Simulation summary

trigonal Al5Co (space group P-3m1) by PBEsol+DMFT -> largest persistent d-electron local moment in the paramagnet 0.367 Bohr magnetons, largest instantaneous d-shell magnetic moment 1.434 Bohr magnetons, quasiparticle mass enhancement 1.352
MnBiNbO5 (space group P1), Sb substituting for Bi, 1 in 4 by PBEsol+DMFT -> largest persistent d-electron local moment in the paramagnet 4.837 Bohr magnetons, largest instantaneous d-shell magnetic moment 4.854 Bohr magnetons